ε-Au3In(100) surface, 9.4 Å film; vdW-DF-cx; work function: 4.98 eV